Crystal	Space group	Functional	Total magnetic moment per atom [Bohr magnetons per atom]
orthorhombic Bi₄O₇	Pna2₁, no. 33	r2SCAN+rVV10	0.00